Simulation summary

DFT (r2SCAN) run on Nb in Im-3m, beryllium diffusing by the vacancy mechanism, Nb-site substitutional–vacancy pair, vacancy also on the Nb site finished: Bader charge on Be at the saddle point = 0.06 e, local magnetic moment on Be in the transition state = 0 Bohr magnetons, relaxation volume ΔV_rel at the transition state = -13.5 Å3, shortest Be–Nb separation in the transition-state geometry = 2.71 Å